Calculations on WRuP [Pnma] with r2SCAN meta-GGA yield a formation energy of -0.4 eV/atom.
With r2SCAN meta-GGA, we obtain for AgPt$_{2}$Hf [Pmmn, No. 59] a formation energy of -0.8 eV/atom.
With r²SCAN+D4, we obtain for SbAsSe$_{3}$ [Pnma, No. 62] a formation energy of -0.2 eV/atom.
Calculations on Co7Al [Fm-3m] with r2SCAN meta-GGA yield a formation energy of -0.1 eV/atom.
Calculations on Co$_{4}$Ti$_{4}$Ge$_{7}$ [I4/mmm, No. 139] with GGA-PBEsol yield a formation energy of -0.6 eV/atom.
Calculations on PtBiSe [P2$_{1}$3, No. 198] with r²SCAN+rVV10 yield a formation energy of -0.4 eV/atom.
Calculations on Si$_{2}$CN$_{4}$ [C2, No. 5] (no spin) with r²SCAN+rVV10 yield a formation energy of -0.8 eV/atom.
With r²SCAN+rVV10, we obtain for Mo$_{3}$S$_{7}$Cl$_{4}$ [P2$_{1}$/c, No. 14] a formation energy of -0.9 eV/atom.
With GGA-PBEsol, we obtain for Ir$_{2}$Ce [Fd$\bar{3}$m, No. 227] a formation energy of -0.7 eV/atom.
Calculations on TaBiBa$_{2}$O$_{6}$ [C2/m, No. 12] with r²SCAN+rVV10 yield a formation energy of -2.8 eV/atom.
Calculations on CrB4 [Pnnm] with r2SCAN meta-GGA yield a formation energy of -0.3 eV/atom.
Calculations on orthorhombic strontium tin oxide [Pnma, No. 62] with HSE06 hybrid DFT yield a formation energy of -2.3 eV/atom.
With r2SCAN meta-GGA, we obtain for Ta$_{54}$C [P4/mmm, No. 123] (no spin) a formation energy of 0.0 eV/atom.
With r2SCAN meta-GGA, we obtain for YNiAg [Pmma] a formation energy of -0.3 eV/atom.
Calculations on ScAgBa$_{2}$O$_{4}$ [P4/mmm, No. 123] with r2SCAN meta-GGA yield a formation energy of -2.7 eV/atom.
With r²SCAN+rVV10, we obtain for PdCuSe$_{2}$ [Pmna, No. 53] a formation energy of -0.2 eV/atom.
With GGA-PBEsol, we obtain for Sn$_{3}$CuTi$_{5}$ [P6$_{3}$/mcm, No. 193] a formation energy of -0.4 eV/atom.
Calculations on Sb3AsTe3 [R-3m] with r²SCAN+rVV10 yield a formation energy of -0.1 eV/atom.
Calculations on ZnCu$_{2}$SiSe$_{2}$S$_{2}$ [C2, No. 5] with r²SCAN+rVV10 yield a formation energy of -0.6 eV/atom.
Calculations on SnMg$_{3}$Cs$_{2}$P$_{4}$ [Ibam, No. 72] with r²SCAN+rVV10 yield a formation energy of -0.7 eV/atom.
With DFT-LDA, we obtain for Y$_{3}$Si$_{2}$ [P4/mbm, No. 127] a formation energy of -0.8 eV/atom.
Calculations on Ru$_{2}$SrO$_{6}$ [P$\bar{3}$1m, No. 162] with r2SCAN meta-GGA yield a formation energy of -1.7 eV/atom.
With r2SCAN meta-GGA, we obtain for Cu$_{2}$PdTi$_{2}$ [P4/nmm, No. 129] a formation energy of -0.3 eV/atom.
With r²SCAN+U, we obtain for WCoCa$_{2}$O$_{6}$ [P2$_{1}$/c, No. 14] a formation energy of -2.6 eV/atom.